Relaxed structures from a DFT study of one Pb atom on free-standing pristine monolayer 1H-MoSe2

They can include metastable forms and reference structures, such as a clean host or a free molecule. Learned potentials proposed many of the starting structures, and made any amorphous part.

A slab (Mo27PbSe54), relaxed in r2SCAN+rVV10:
82
Lattice="14.8664 8.5831 0 -14.8664 8.5831 0 0 0 17" pbc="T T F"
Se -1.633 0.942 5.5
Se -6.591 3.804 5.495
Se -3.289 3.813 5.482
Se 0.022 3.813 5.482
Se 3.324 3.804 5.496
Se -11.544 6.664 5.497
Se -8.241 6.665 5.496
Se -4.939 6.667 5.495
Se -1.633 6.664 5.497
Se 1.672 6.667 5.495
Se 4.975 6.665 5.495
Se 8.278 6.664 5.497
Se -13.185 9.523 5.482
Se -9.889 9.525 5.495
Se -6.589 9.525 5.497
Se -3.285 9.524 5.496
Se 0.019 9.524 5.496
Se 3.322 9.525 5.497
Se 6.623 9.525 5.495
Se 9.919 9.523 5.482
Se -8.239 12.387 5.496
Se -4.938 12.383 5.495
Se -1.633 12.384 5.496
Se 1.672 12.383 5.495
Se 4.973 12.387 5.496
Se -3.292 15.239 5.482
Se 0.026 15.239 5.482
Mo -3.312 1.911 7.135
Mo 0.046 1.911 7.135
Mo -1.633 4.75 7.149
Mo -13.202 7.621 7.15
Mo 9.935 7.621 7.149
Mo -1.633 16.17 7.135
Mo -8.243 4.758 7.153
Mo -4.936 4.759 7.151
Mo 1.669 4.759 7.151
Mo 4.976 4.758 7.153
Mo -9.892 7.619 7.154
Mo -6.59 7.618 7.154
Mo -3.286 7.617 7.154
Mo 0.02 7.617 7.154
Mo 3.324 7.618 7.154
Mo 6.626 7.619 7.154
Mo -11.543 10.476 7.151
Mo -8.24 10.48 7.155
Mo -4.936 10.478 7.155
Mo -1.633 10.476 7.154
Mo 1.67 10.478 7.155
Mo 4.973 10.48 7.154
Mo 8.277 10.477 7.151
Mo -6.588 13.339 7.154
Mo -3.288 13.34 7.151
Mo 0.021 13.34 7.151
Mo 3.321 13.339 7.154
Se -1.633 0.942 8.765
Se -6.589 3.803 8.809
Se -3.287 3.8 8.811
Se 0.02 3.799 8.811
Se 3.323 3.803 8.809
Se -11.549 6.667 8.809
Se -8.242 6.664 8.813
Se -4.938 6.664 8.812
Se -1.633 6.659 8.809
Se 1.671 6.664 8.812
Se 4.976 6.664 8.812
Se 8.282 6.667 8.809
Se -13.198 9.529 8.812
Se -9.892 9.526 8.812
Se -6.589 9.525 8.813
Se -3.284 9.524 8.813
Se 0.018 9.524 8.813
Se 3.322 9.525 8.813
Se 6.626 9.526 8.812
Se 9.931 9.529 8.811
Se -8.24 12.387 8.813
Se -4.936 12.386 8.812
Se -1.633 12.386 8.809
Se 1.67 12.386 8.812
Se 4.973 12.387 8.813
Se -3.281 15.247 8.811
Se 0.014 15.247 8.812
Pb -1.611 0.944 11.518

A slab (Mo27PbSe54), relaxed in r2SCAN+rVV10:
82
Lattice="14.8664 8.5831 0 -14.8664 8.5831 0 0 0 17" pbc="T T F"
Se 1.651 0.954 5.5
Se -6.609 3.815 5.496
Se -3.306 3.816 5.496
Se -0.004 3.825 5.482
Se 3.306 3.825 5.483
Se 6.609 3.816 5.497
Se -8.26 6.676 5.497
Se -4.957 6.677 5.496
Se -1.654 6.678 5.495
Se 1.651 6.675 5.498
Se 4.957 6.678 5.496
Se 8.259 6.676 5.497
Se 11.562 6.676 5.498
Se -9.901 9.535 5.483
Se -6.605 9.537 5.496
Se -3.304 9.537 5.497
Se -0.001 9.536 5.496
Se 3.303 9.535 5.496
Se 6.606 9.537 5.497
Se 9.907 9.537 5.496
Se 13.203 9.534 5.482
Se -4.955 12.398 5.496
Se -1.654 12.395 5.496
Se 1.651 12.396 5.496
Se 4.956 12.395 5.495
Se -0.008 15.251 5.483
Se 3.31 15.251 5.483
Mo -0.028 1.923 7.135
Mo 3.33 1.923 7.136
Mo 1.651 16.181 7.136
Mo -4.958 4.77 7.154
Mo -1.651 4.77 7.151
Mo 1.651 4.761 7.15
Mo 4.953 4.771 7.152
Mo 8.261 4.77 7.155
Mo -9.917 7.633 7.15
Mo -6.608 7.631 7.154
Mo -3.306 7.629 7.155
Mo -0.002 7.629 7.154
Mo 3.304 7.629 7.155
Mo 6.608 7.63 7.155
Mo 9.91 7.631 7.155
Mo 13.22 7.633 7.15
Mo -8.259 10.488 7.152
Mo -4.955 10.492 7.155
Mo -1.652 10.489 7.155
Mo 1.651 10.488 7.154
Mo 4.954 10.489 7.155
Mo 8.258 10.492 7.155
Mo 11.561 10.488 7.151
Mo -3.303 13.351 7.155
Mo -0.003 13.352 7.152
Mo 3.305 13.351 7.151
Mo 6.605 13.351 7.154
Se -1.65 0.958 8.812
Se 1.65 0.954 8.765
Se -6.609 3.816 8.813
Se -3.305 3.815 8.809
Se -0.003 3.811 8.812
Se 3.305 3.811 8.812
Se 6.607 3.815 8.81
Se -8.264 6.678 8.81
Se -4.958 6.676 8.813
Se -1.653 6.675 8.812
Se 1.651 6.67 8.81
Se 4.956 6.675 8.813
Se 8.26 6.676 8.813
Se 11.567 6.679 8.81
Se -9.914 9.54 8.812
Se -6.608 9.538 8.812
Se -3.304 9.537 8.813
Se 0 9.535 8.813
Se 3.302 9.535 8.813
Se 6.607 9.537 8.813
Se 9.91 9.538 8.812
Se -4.955 12.399 8.813
Se -1.652 12.397 8.812
Se 1.651 12.397 8.81
Se 4.954 12.397 8.812
Se 0.003 15.259 8.812
Se 3.299 15.259 8.811
Pb 1.619 0.951 11.518

A slab (Mo27PbSe54), relaxed in r2SCAN+rVV10:
82
Lattice="14.8664 8.5831 0 -14.8664 8.5831 0 0 0 17" pbc="T T F"
Se 0.501 14.97 6.554
Se -3.309 4.085 6.742
Se 8.022 6.543 6.742
Se -1.719 1.217 6.823
Se -6.56 3.81 6.836
Se 3.272 3.774 6.841
Se -0.005 3.879 6.828
Se -11.369 6.604 6.82
Se 4.886 6.618 6.827
Se 11.302 6.602 6.825
Se -8.178 6.652 6.825
Se 1.645 6.676 6.827
Se -4.94 6.765 6.826
Se -1.623 6.771 6.827
Se -9.903 9.495 6.831
Se -6.61 9.543 6.827
Se 3.363 9.478 6.825
Se 6.634 9.497 6.836
Se -3.284 9.584 6.841
Se 0.039 9.552 6.832
Se -8.327 12.324 6.827
Se 1.809 12.267 6.82
Se 5.051 12.342 6.83
Se -5.013 12.369 6.829
Se -13.211 9.495 6.865
Se 9.959 9.508 6.893
Se -1.614 12.416 6.866
Mo 0.051 2.005 8.498
Mo -3.31 2.385 8.497
Mo -8.189 4.748 8.496
Mo 4.914 4.719 8.496
Mo 8.152 4.709 8.497
Mo 1.639 4.785 8.496
Mo -4.947 4.875 8.496
Mo -1.654 4.89 8.496
Mo 9.494 7.395 8.497
Mo -12.968 7.534 8.498
Mo -9.798 7.59 8.496
Mo 3.291 7.592 8.496
Mo 6.519 7.568 8.496
Mo -6.581 7.658 8.495
Mo -3.282 7.69 8.496
Mo 0.026 7.665 8.496
Mo 11.74 8.48 8.498
Mo -11.555 10.445 8.496
Mo -8.276 10.45 8.496
Mo 1.741 10.413 8.496
Mo 5.007 10.439 8.496
Mo -4.977 10.493 8.497
Mo -1.61 10.507 8.497
Mo 8.261 10.489 8.497
Mo 0.203 13.188 8.498
Mo -3.362 13.26 8.498
Mo 3.429 13.279 8.496
Pb -0.93 15.808 8.504
Se -13.208 9.496 10.13
Se 9.958 9.509 10.102
Se -1.614 12.415 10.13
Se -1.72 1.219 10.174
Se -6.561 3.811 10.156
Se 3.273 3.774 10.151
Se -0.004 3.881 10.166
Se -11.367 6.603 10.174
Se 4.885 6.618 10.165
Se 11.299 6.602 10.173
Se -8.178 6.652 10.166
Se 1.645 6.676 10.164
Se -4.941 6.765 10.165
Se -1.623 6.772 10.166
Se -9.903 9.495 10.161
Se -6.611 9.542 10.164
Se 3.364 9.478 10.167
Se 6.634 9.497 10.156
Se -3.285 9.584 10.152
Se 0.04 9.551 10.161
Se -8.328 12.324 10.166
Se 1.811 12.265 10.173
Se 5.051 12.342 10.161
Se -5.014 12.368 10.167
Se -3.309 4.087 10.251
Se 8.021 6.544 10.252
Se 0.505 14.966 10.446

A slab (Mo27PbSe54), relaxed in r2SCAN+rVV10:
82
Lattice="14.8664 8.5831 0 -14.8664 8.5831 0 0 0 17" pbc="T T F"
Se 1.703 1.594 6.1
Se -0.429 14.855 6.235
Se -0.063 4.02 6.534
Se -8.089 6.576 6.539
Se -9.843 9.617 6.507
Se 13.087 9.578 6.486
Se -3.337 3.855 6.613
Se 3.354 3.993 6.571
Se 11.38 6.617 6.576
Se -4.904 6.669 6.647
Se 9.837 9.525 6.637
Se -1.773 12.275 6.641
Se 6.615 3.821 6.664
Se -1.665 6.75 6.653
Se 4.958 6.728 6.682
Se 8.197 6.661 6.678
Se 1.653 6.763 6.657
Se -6.601 9.539 6.662
Se -3.339 9.526 6.686
Se 6.595 9.533 6.702
Se -0.004 9.559 6.707
Se 3.315 9.554 6.719
Se -5.02 12.371 6.669
Se 8.251 12.372 6.688
Se 1.703 12.387 6.763
Se 4.935 12.383 6.779
Se 3.437 15.17 6.917
Pb -13.873 8.049 7.355
Mo -0.07 2.062 8.077
Mo 13.071 7.594 8.123
Mo -9.628 7.716 8.122
Mo 3.333 2.046 8.151
Mo 11.529 10.499 8.23
Mo -4.946 4.77 8.313
Mo -1.678 4.825 8.273
Mo 1.644 4.821 8.254
Mo 4.964 4.805 8.311
Mo 8.23 4.76 8.345
Mo -6.549 7.608 8.289
Mo -3.31 7.632 8.342
Mo -0.014 7.644 8.338
Mo 9.86 7.616 8.306
Mo -8.3 10.475 8.29
Mo -4.984 10.486 8.343
Mo 8.255 10.476 8.347
Mo -0.093 13.229 8.263
Mo -3.369 13.334 8.301
Mo -8.231 4.766 8.357
Mo 3.303 7.642 8.356
Mo 6.6 7.632 8.362
Mo -1.706 10.464 8.358
Mo 1.648 10.472 8.383
Mo 4.985 10.457 8.392
Mo 3.337 13.282 8.54
Mo -11.946 7.629 9.162
Se -1.616 0.935 9.765
Se 1.639 1.153 9.844
Se -0.019 15.246 9.79
Se -3.288 3.791 9.933
Se -0.022 3.821 9.872
Se 3.291 3.835 9.906
Se -8.236 6.711 9.939
Se 11.571 6.691 9.916
Se -10.087 9.453 9.947
Se -6.569 3.813 9.998
Se -4.948 6.66 9.99
Se -1.66 6.671 9.989
Se 1.636 6.663 9.98
Se 4.948 6.668 10.012
Se 8.255 6.666 10.006
Se -6.651 9.514 9.963
Se -3.346 9.525 10.019
Se -0.035 9.521 10.02
Se 3.304 9.519 10.043
Se 6.643 9.513 10.041
Se 9.946 9.534 9.957
Se -8.297 12.361 9.981
Se -4.985 12.395 9.999
Se -1.716 12.396 9.982
Se 1.512 12.36 10.027
Se 5.062 12.323 10.074
Se 3.233 14.68 10.9
